{"formula": "Zr₈C₃N₄", "sg": "C2/m, no. 12", "xc": "r2SCAN with the coupling to phonons", "Sommerfeld constant γ from r2SCAN [mJ/(mol K²)]": 7.99}
{"formula": "Sc₂GaSn₃", "sg": "Amm2, no. 38", "xc": "r2SCAN", "magnetization M [Bohr magnetons per atom]": 0.00}